Simulation summary

Calculations on Li2Fe2PAs [P4mm] (-2.25% uniaxial strain along [001], other dimensions held) with DFT (PBE) yield an electronic density of states near the Fermi level (within about 0.2 eV) of 0.562 states/eV per atom.

Calculations on NbWSSe3 [P3m1] (+3% biaxial strain in the (0001) plane) with PBE+D3(BJ) yield an electronic density of states near the Fermi level (within about 0.2 eV) of 0.512 states/eV per atom, a strain energy E_s of 23.00 meV per atom and a half-trace of the in-plane stress tensor (compression negative) of 6.073 GPa.

With PBEsol+U, we obtain for Ti4In2CO [P-3m1] (-1.5% biaxial strain in the (0001) plane) an electronic density of states near the Fermi level (within about 0.2 eV) of 0.488 states/eV per atom.

Calculations on Ti₂NbN₃ [I4/mmm] with DFT (r2SCAN) yield an electronic density of states near the Fermi level (within about 0.2 eV) of 0.426 states/eV per atom.

Calculations on B32 LiGa with PBEsol+D3(BJ) yield an electronic density of states near the Fermi level (within about 0.2 eV) of 0.162 states/eV per atom and a mean magnitude of the group velocity on the Fermi surface of 4.966 10⁵ m/s.

With DFT (PBE), we obtain for HfZrMo4 [F-43m] (at 5 GPa) an electronic density of states near the Fermi level (within about 0.2 eV) of 0.545 states/eV per atom.

Calculations on V₂RuCoSi₂ [R-3m] ((0001) in-plane biaxial strain of -0.5%) with DFT (PBEsol) yield an electronic density of states near the Fermi level (within about 0.2 eV) of 0.948 states/eV per atom, a strain energy E_s of 0.440 meV per atom and a half-trace of the in-plane stress tensor (compression negative) of -0.968 GPa.

Calculations on rock-salt TiN [Fm-3m] with DFT-LDA yield an electronic density of states near the Fermi level (within about 0.2 eV) of 0.404 states/eV per atom and a mean magnitude of the group velocity on the Fermi surface of 7.304 10⁵ m/s.